{"formula": "ZnCdC2O6", "sg": "R-3", "xc": "WC", "directional harmonic mean hole mass ⟨1/mh*⟩⁻¹ [mₑ]": 1.855}